Calculated properties

We ran DFT-r2SCAN on a neutral Cr antisite on the Mn site (Cr$_{\mathrm{Mn}}$) in CrMnFeGa (space group No. 216) (32-atom supercell) (remark: doubtful) and found that its DOS near E$_F$ (about ±0.4 eV) is 0.923 states/eV per atom, its spin polarisation of the electronic states near the Fermi level is -21.76 %, its net spin magnetization integrated over the cell is 20.97 Bohr magnetons and its max. atomic spin moment m$_s$ is 2.891 Bohr magnetons.

When SrAgGa6 (space group P4/mmm) is calculated with r²SCAN+SOC, the formation energy per atom is -0.29 eV/atom.

When a (100)-oriented Pb₃SSeTe surface (space group C2/m, #12) (t_film = 13.0 Å) is calculated with DFT (LDA), the ionization energy is 4.50 eV.

We ran v2-sregTM on a two-dimensional structure of SbGaSe$_2$Te (space group No. 6) (layer count 1) (remark: doubtful) and found that its ionization energy is 5.68 eV.